- MgS<sub>2</sub> in Pa-3: GW (G0W0@r2SCAN) calculated band-gap energy 4.4 eV
- MgY<sub>2</sub>Ag in P4mm: N12 calculated band-gap energy 0.0 eV